Compound & Symmetry & Case & Theory & Remark & Lowest optical phonon frequency at Γ (imaginary shown as negative) [cm-1] \\
\hline
SiGe & Pmm2 & biaxial ε$_{∥}$ = +1.6%, (001) plane & DFT (PBE) & - & 93.49 \\
Heusler TiFe$_{2}$Sn & Fm$\bar{3}$m & - & vdW-DF-cx & doubtful: the pseudopotential, basis or grid may have caused an error & 254.7 \\
Cd$_{2}$HfSnO$_{6}$ & R3 & - & DFT (PBE) & - & 73.63 \\
rock-salt AgF & Fm-3m & -2.4% uniaxial strain along [001] & optB88-vdW & doubtful & 150.0 \\